Computed values

[DFT (r2SCAN)] Al2CoIr2MnZr2 (P-4m2, tetragonal) (remark: doubtful): ΔE_f = -0.77 eV atom⁻¹